Calculated properties

Q: What does DFT-PBE give for the (0001) Rb3Bi surface (P6_3/mmc) (17.4 Å thick film)?
A: The DOS within ~0.2 eV of EF is 0.130 states/eV per atom.